Simulation summary

crystal & case & method & remark & result \\
\hline
clean tungsten (110) surface & reaction Mo(C6H6)2 → C12H11Mo* + H* (by C-H scission), A = 1.13 nm², P = 10 Pa & transition-state theory on rev-vdW-DF2//r²SCAN+rVV10 & this method missed its lab check on sticking probabilities; crowded by its periodic images & log10 of the reverse rate constant in s⁻¹ at 250 °C 2.3 \\
clean molybdenum (110) surface & reaction [C8H17S]* + MoCl5 → Cl* + [C8H17S]MoCl4* at a full inhibitor layer of 1-octanethiol (bound by OctSH → C8H17S* + ½ H2; 5.9 per nm²), A = 1.54 nm², P = 10 Pa & transition-state theory on optB88-vdW//r²SCAN+rVV10 & not checked against measurements; from a constrained structure, not a true saddle; its electronic state is in doubt; the top may be a constrained point on the way into the layer; with estimated vibrations & log10 of the reverse rate constant in s⁻¹ at 400 °C -6.7 \\
non-crystalline HfO$_{2}$ with 6.7 surface OH groups per square nanometer & reaction [C6H5S]* + HfCl4 → Cl* + [C6H5S]HfCl3 at a full inhibitor layer of benzenethiol (bound by PhSH + OH* → C6H5S* + H2O; 4.2 per nm²), less one molecule per cell,, A = 1.19 nm², P = 10 Pa & transition-state theory on ωB97M-V//r²SCAN+rVV10 & not checked against measurements; from a constrained structure, not a true saddle; in the adsorbed product the ligand only bridges to the surface; one patch of a glass that a learned potential made; the products lie above the transition state; with estimated vibrations & log10 of the reverse rate constant in s⁻¹ at 250 °C 10.7 \\
bare TiN(100) & reaction CH3S* → CH3* + S* at a full inhibitor layer of methanethiol (bound by MeSH → CH3S* + ½ H2; 6.2 per nm²), 1.78 nm² cell & transition-state theory on rev-vdW-DF2//r²SCAN+rVV10 & r2SCAN+rVV10 missed its lab check on layers' densities and losses; the products may lie far above their lowest places & log10 of the reverse rate constant in s⁻¹ at 250 °C 6.7 \\
clean ruthenium (0001) surface & reaction Ru(tmm)(CO)3 → Ru(tmm)(CO)2* + CO* (Ru(tmm)(CO)3 = tricarbonyl(trimethylenemethane)ruthenium) at a full inhibitor layer of methanethiol (bound by MeSH → CH3S* + ½ H2; 6.3 per nm²), A = 1.57 nm², P = 10 Pa & transition-state theory on rev-vdW-DF2//r²SCAN+rVV10 & not checked against measurements; a spectator ligand has slipped on or left its metal; from a constrained structure, not a true saddle; the inhibitors move aside, over an unknown barrier; the top may be a constrained point on the way into the layer; with estimated vibrations & log10 of the reverse rate constant in s⁻¹ at 250 °C 0.2 \\
clean copper (111) surface & reaction C5HF6O2* + H2 → Hhfac + H* at a full inhibitor layer of hexafluoroacetylacetone (enol) (bound by Hhfac → C5HO2F6* + ½ H2; 2.7 per nm²), A = 1.48 nm², P = 10 Pa & transition-state theory on optB88-vdW//r²SCAN+rVV10 & r2SCAN+rVV10 missed its lab check on layers' densities and losses; a lower path may exist & log10 of the reverse rate constant in s⁻¹ at 250 °C 5.1; base-10 logarithm of the reactive sticking coefficient, 250 °C -8.7 \\
amorphous Si3N4 with 4.3 NH2 and 4.3 NH per nm², carrying the product of Mo(C6H6)2 → Mo(C6H6)* + C6H6 & reaction Mo(C6H6)* + H2 → MoH(C6H6·H)*, A = 1.16 nm², P = 10 Pa & transition-state theory on optB88-vdW//r²SCAN+rVV10 & not checked against measurements; a lower path may exist; its edge-sharing tetrahedra may be unusually reactive; its electronic state is in doubt; one patch of a glass that a learned potential made; the precursor's own reaction is doubtful; the slab has a lower form; with estimated vibrations & log10 of the reverse rate constant in s⁻¹ at 250 °C 9.6 \\
amorphous Al$_{2}$O$_{3}$ substrate (OH coverage 7.2 nm⁻²) on which Mo(C$_{6}$H$_{6}$)$_{2}$ has reacted to give surface-bound Mo(C$_{6}$H$_{6}$) and free C$_{6}$H$_{6}$ & reaction Mo(C6H6)* + H2 → Mo(H2)* + C6H6 (with the co-reactant's H-H bond parted), A = 1.11 nm², P = 10 Pa & transition-state theory on r²SCAN+rVV10 & not checked against measurements; a higher saddle may lie on the way; a lower path may exist; a spin crossing wasn't calculated; an upper limit; its electronic state is in doubt; one patch of a glass that a learned potential made; the adsorbed product is no minimum; the precursor's own reaction is doubtful; the products lie above the transition state; the slab has a lower form & log10 of the reverse rate constant in s⁻¹ at 250 °C 11.1 \\